First-principles data

We ran CCSD(T)//ωB97X-D3(BJ) on the gas-phase dissociative electron attachment e⁻ + CuCp(OH2) → CuCp⁻ + H2O (remark: not checked against measurements; a structure keeps a stray imaginary mode) and found that its thermochemical onset at 0 K is 0.18 eV.
We ran r²SCAN with HSE06 band edges + a polaron self-interaction correction on Pdᵢ in tausonite (strontium titanate) (remark: a lower state may be missing; less sure for a partly filled d or f shell; the host's gap is unsure) and found that its (+2/+1) CTL above the VBM is 2.49 eV and its (+2/+1) CTL below the CBM is 0.84 eV.
We ran ωB97M-V/SMD//B3LYP-D4 on the aqueous cleavage of the Si-Ge bond of SiH2(GeH3)-GeH3 (a cluster model of SiGe) by HF (6 further explicit waters, etchant at 1 mol/L, an alternative to the lowest path found, associative path) (remark: this method missed its lab check; ωB97M-V's barriers for Ge and SiGe are far above those from measured etch rates) and found that its ΔG‡ at 25 °C (maximum rise in G from the reactants or any prior minimum) is 88.1 kJ mol⁻¹.
When polar orthorhombic (Pca21) HfO₂ with Y on 12.5% of the cation sites and compensating vacancies on 3.12% of the O sites (Hf₂₈Y₄O₆₂ SQS (one configuration), (111) film strained biaxially by -2%, collective polarization reversal, anions crossing the cation planes, Pbcm-mediated) is calculated with r²SCAN+rVV10 (remark: not checked against measurements), the barrier height for polarization switching is 179.1 meV per formula unit, the reaction energy of polarization switching, E_final − E_initial, without dopant rearrangement is 24.4 meV per formula unit, the Psp (half the switching charge along c) is 74.5 μC/cm² and the spontaneous polarization in the film thickness direction is 44.3 μC/cm².
We ran r²SCAN+rVV10 on the reaction O-NbF4* + H2O → O-NbF3(OH)* + HF (co-reactant's ligand exchange; following O-H* + NbF5 → O-NbF4* + HF; the grafted Nb is bonded to one O and one OH of the surface) on (101) face of α-cristobalite (SiO₂) bearing 4.9 single silanols (≡Si–OH) per square nanometre (simulation cell of area 1.63 nm²) and found that its top of the slab's occupied states referenced to vacuum before the step is -8.38 eV, its E_LUMO of the slab vs. vacuum (before the step) is -4.26 eV and its change in the slab's outward dipole per supercell on going from the initial surface to the saddle point is -0.09 e Å.
When cubic BN (F-43m) with a 1.56% Cd fraction on the B sublattice (1.3×10²¹ cm⁻³) (periodic charge-neutral doping, pristine r2SCAN lattice constants, SOC not included) is calculated with LAK on r²SCAN geometries (remark: not checked against measurements; the valence band edge is ill-defined), the shift due to doping of the lowest-energy majority-spin level arising from the splitting of the valence band maximum (VBM) is -0.222 eV, the spectral wt. (lowest VB-edge sublevel, maj. spin) is 71 %, the doping-induced shift of the second-lowest level of the split valence band edge (majority spin) is 0.580 eV and the share of the valence-band-edge spectral weight in its second-lowest split component (majority spin) is 24 %.
We ran optB88-vdW on rev-vdW-DF2 geometries on an ordered monolayer of the phosphonic acid C12H24F3O3P (R-PO(OH)2 → RPO3H* + H*, R = 12,12,12-trifluorododecyl, H* on a surface anion) on bare wurtzite ZnO(10-10) (remark: this kind of calculation missed its lab check; at one density or more, protons moved, so the layer isn't quite the equation's product) and found that its SAM packing density with the lowest energy per adsorbate (2.39 vs 2.98 vs 3.98) is 2.98 molecules/nm².
When the etch step (*N)(*O)2Si(NH2) + HF(g) → (*N)(*O)SiF(NH2) + *OH (HF breaking the Si-O back bond, with a neighbouring group of the surface as the proton's relay) on a-Si₂N₂O (1.7 NH₂ nm⁻², 3.4 OH nm⁻², 3.4 NH nm⁻²) (fourfold-coordinated Si, initially 1.63/1.64 Å from its O neighbors and 1.71/1.72 Å from its N neighbors, 1.63 Å bond dissociates, 1.18 nm² simulation cell) is calculated with rev-vdW-DF2//r²SCAN+rVV10 (remark: not checked against measurements; one patch of a glass that a learned potential made; one site of one small amorphous model; the surface is metastable, as it has a lower form), the pre-reaction adsorption energy (negative = favorable) is -0.94 eV and the relative energy of the product at the best site found (separated reactants as zero) is -0.49 eV.
When the Hᵢ–Y_Hf pair in hafnon (hafnium silicate) (most favourable atomic arrangement for each defect charge) is calculated with DD-r²SCAN (remark: not checked against measurements), the ΔV_rel (q = +1, EF = EV) is 11.0 Å^3 and the relaxation volume at charge +1, Fermi level at the bottom of the conduction band is 14.9 Å^3.
When the fourth transition state in the aqueous cleavage of the Ge-Ge bond of Ge(OH)2F-GeH3 (a cluster model of germanium) by HF2⁻ (3 further explicit waters, etchant at 1 mol/L, associative path; at this point: H transfer) is calculated with B3LYP-D4/C-PCM, the length of the Ge–Ge bond to the leaving group is 4.322 Å and the modulus of the imaginary frequency ωi is 712 cm-1.
When a surface Ta atom (bonded to H and 10 Ta, and to 2 C of the adsorbate; 0.1 Å above the adsorbate-free surface's top heavy atom) beside reacted ZnEt2 (split into C2H5Zn (on Ta) and C2H5 (on Ta)) on pristine Ta(110) (adsorbate coverage of 0.81 per nm²) is calculated with r²SCAN ΔSCF on r²SCAN+rVV10 geometries (remark: its lab check passed, but had no case like this; other products may be lower), the Ta 4f7/2 core-level binding energy (CLBE, Fermi-level reference, aligned to one measured peak) is 22.12 eV, the XPS chemical shift of Ta 4f7/2 from the substrate component is 0.56 eV, the ΔBE_initial(Ta 4f7/2) vs. substrate peak is 0.63 eV and the core-hole screening contribution to the Ta 4f7/2 BE shift relative to the substrate signal is -0.07 eV.
We ran r²SCAN on HSE06 geometries on the Sr_Zr–Si_Zr pair in monoclinic zirconia in P2₁/c (charge -1, spin 1/2, about C1 symmetry, nucleus: O with 3 Zr at 2.03 to 2.14 Å, 2.68 Å from the atom with the most spin) (remark: this charge is never the stable one) and found that its e²qQ/h for ¹⁷O is -0.41 MHz and its site spin magnetisation (Voronoi-cell integration) is 0.039 electrons.
We ran transition-state theory on RPBE with r²SCAN+rVV10's prefactor on a single Pd adatom on TiN(111), with a full layer of O in the places of the next N (remark: the same calculation in r2SCAN+rVV10 missed its lab check on barriers; an idealized termination; only a scale, as the barrier is under 3 kT) and found that its adatom hop rate per path along the easy diffusion direction at 250 °C is 8.4e+10 s⁻¹ and its adatom hop rate per path along the easy diffusion direction at 400 °C is 1.4e+11 s⁻¹.
We ran harmonic transition-state theory on rev-vdW-DF2 on the reaction Mo(PF3)* → Mo* + PF3* on Mo/Si-terminated tetragonal MoSi2(110) (remark: this method missed its lab check on barriers; a ligand is bound by another atom than usual; the saddle has no imaginary mode on a rigid slab) and found that its log10(kf/s⁻¹) at 200 °C is 10.5, its log10(kf/s⁻¹) at 300 °C is 10.9 and its log10(kf/s⁻¹) at 400 °C is 11.1.
When vacancy-assisted iridium migration in purple plague in Fm3̄m (Al-substitutional, in a pair with V_Al, rich limits at Δμi = 0 or zero vacancy formation energy, whichever is reached first, without other compounds) is calculated with PBEsol on r²SCAN geometries (remark: the same calculation in r2SCAN missed its lab check; diffusion in real samples may be far faster), the diffusion activation energy at the equilibrium vacancy concentration under Au-rich conditions is 1.77 eV and the diffusion activation energy at the equilibrium vacancy concentration under Al-rich conditions is 2.45 eV.
When the aqueous cleavage of the Si-N bond of Si(OSi(OH)3)(OH)2-NHSiH3 (a cluster model of nitride with silica on it) by HO2⁻ (keeping its O-O bond) (3 extra explicit H2O, [etchant] = 1 M, associative alternative to the lowest pathway found) is calculated with ωB97M-V/SMD//B3LYP-D4 (remark: this method missed its lab check; ωB97M-V's Si-N barriers are far below those from measured etch rates), the ΔG‡ at 25 °C (maximum rise in G from the reactants or any prior minimum) is 50.6 kJ mol⁻¹.